DFT results

According to HSEsol, HfTa$_{2}$C$_{2}$ in Immm has a calculated band gap of 0.0 eV.

At the r²SCAN level, MgIn2GeN4 in I-42m (-1.5% biaxial strain in the (100) plane) shows a volume of 13 Å³ per atom.

At the PET-OMAD-S (machine-learned potential) level, Li$_{5}$AuO$_{2}$Te in P4/mmm shows a volume of 15 Å³ per atom.

According to r²SCAN, Al$_{2}$B$_{3}$P$_{4}$Sb in R3m has a hole mass (harmonic mean over directions) of 0.331 m_e.

At the PBEsol level, Sc$_{4}$PSb$_{3}$ in Cmmm shows a volume of 23 Å³ per atom.

According to r²SCAN, NiSn2 in Pnnm (remark: without LO-TO splitting) has a top optical phonon of 237 cm⁻¹.

At the PBEsol level, Mg2AsN3 in Cmc21 shows a transverse speed of sound in a polycrystal of 4.301 km/s and an elastic Debye temperature of 622.5 K.

According to HSE06, CaLa2Zn in P4/mmm has a density of states within about 0.2 eV of the Fermi level of 0.656 states/eV per atom.

According to HSE06, Pd$_{4}$Pt$_{4}$Ag in I4/mmm has a volume of 15 Å³ per atom.

According to PET-MAD-S 1.6+D3(BJ) (machine-learned potential), InAl$_{4}$As$_{4}$P in R3m has a bulk modulus of 69 GPa.

According to rVV10, Sr2MgI6 in C2/m has a calculated band gap of 2.8 eV.

At the r²SCAN level, ZnIn$_{3}$PTe$_{4}$ in P1 shows a mean electron mass of 0.11 electron masses.

At the PBEsol level, Au$_{2}$In in I4/mmm (keeping the Au$_{2}$Al lattice) shows a mean distance to the nearest neighbour of 2.759 Å and a mean distance from the In site to its 14 nearest neighbours of 2.945 Å.

At the SevenNet-0 (machine-learned potential) level, Sc$_{2}$ZnIn in Fm$\bar{3}$m shows a volume of 21 Å³ per atom.

At the r²SCAN level, Ag$_{2}$RuBr$_{6}$ in Fm$\bar{3}$m (keeping the K$_{2}$RuBr$_{6}$ lattice) shows a mean distance to the nearest neighbour of 2.741 Å and a mean distance from the Ag site to its 12 nearest neighbours of 3.652 Å.

At the PBEsol level, SrGa5 in P6/mmm shows a volume of 20 Å³ per atom.